Computed values

Compound	Space group	System	Method	Remark	Result
Cr5PtPdNi3	Amm2	-	PET-OMat-S (machine-learned potential)	-	atomic volume 12.0 Å^3/atom
MgZn₃Se₄	P4̄3m	-	mBEEF	-	directionally averaged hole effective mass (harmonic mean) 0.371 mₑ
GaSiGe₂C₃N	Pm	-	HSE06 hybrid DFT	-	average electron effective mass 0.35 mₑ
La₂TaNbO₈	C2	(100) in-plane biaxial strain of +1.6%, no out-of-plane cell relaxation	r2SCAN meta-GGA	-	average electron effective mass 2.57 mₑ
KAg₂PCl₆	R3	(0001) biaxial strain, ε = +2%	vdW-DF2	-	average electron effective mass 0.83 mₑ
SrLa2FeO5	I4/mcm	-	PBE+U	-	net magnetization 0.44 μB/atom
Pb₃Be₃S₂Se₄	Cm	uniaxial strain ε = +0.75% along [010]	DFT (PBEsol)	-	calculated minimum vertical band gap 1.315 eV
CoPd₇	Fm3̄m	at the lattice parameters of CoFe₇	SevenNet-0 (machine-learned potential)	-	shear modulus (VRH average) 60.38 GPa; isotropic Young's modulus in the Voigt–Reuss–Hill (VRH) scheme 170.3 GPa; elastic stiffness constant C11 331.3 GPa; elastic stiffness constant C12 310.0 GPa; elastic stiffness constant C44 153.9 GPa; Poisson's ratio from the Hill-averaged bulk and shear moduli 0.410
Rh6PdCu	C2/m	-	r2SCAN meta-GGA	-	E_f 0.06 eV per atom
In₃NP₂	P3m1	-	PET-OMat-S (machine-learned potential)	-	shear modulus (VRH average) 31.75 GPa; isotropic Young's modulus in the Voigt–Reuss–Hill (VRH) scheme 82.50 GPa; elastic stiffness constant C11 111.9 GPa; elastic stiffness constant C12 44.36 GPa; elastic stiffness constant C13 41.87 GPa; elastic stiffness constant C33 139.2 GPa
Y₅AgIn₄	P4/mmm	-	PET-OMat-S (machine-learned potential)	-	E_f -0.48 eV per atom
SrAuS2	R-3m	-	MACE-MPA-0 (machine-learned potential)	doubtful: the cell's symmetry or starting geometry may have kept it from a lower structure	atomic volume 35.1 Å^3/atom